With r²SCAN, we obtain for magnesium hydrogen selenite (P21/c, #14) a ΔH_f of -1.32 eV per atom.
With PBEsol, we obtain for the Si(001) surface with an additional 1 Al and 2 O (configuration 31818a) an E − E_initial of -2.17 eV.
Calculations on Al4 Ca1 Pt1 Si2 (0001) (P-3m1, #164) with r²SCAN yield a specific surface energy of 1.12 J/m2.
Calculations on Hf2 Tl1 (P4/nmm, #129) with r²SCAN+rVV10 yield a ΔH_f of 0.10 eV per atom.